Computed values

6H-CdI2 [P-3m1], +1.5% biaxial strain in the (0001) plane / PBE+D3(BJ) (remark: without LO-TO splitting) / highest Γ-point phonon frequency 141 1/cm
NaMgBO3 [C2/c] / r²SCAN / average electron effective mass 0.47 mₑ
NaLiCu2S2 [Immm] / r²SCAN / average electron effective mass 0.44 mₑ
Ti4PtPd3Si8 [Pm], +1.2% shear strain between [010] and [001] / DFT-LDA / density of states within about 0.4 eV of the Fermi energy 0.488 states/eV per atom
CdTe / GW (G0W0 from PBE) / computed minimum direct energy gap 1.150 eV; vs measured: band gap 1.45 eV (bulk)
Co2Si [P63/mmc] / GGA-PBE (remark: doubtful: it includes the strain energy of another functional's geometry) / formation energy from the elements -0.27 eV atom⁻¹; vs measured: Co2Si (Pnma): formation enthalpy -27.6 kcal/mol (298 K, listed as formation energy)
CuCl2 [Fm-3m] / DFT-LDA / density of states within about 0.2 eV of the Fermi energy 1.489 states/eV per atom / mean Fermi velocity ⟨vF⟩ 1.840 10⁵ m/s
zinc-blende SiGe [F-43m] / GGA-PBEsol / atomic volume 21.2 Å^3/atom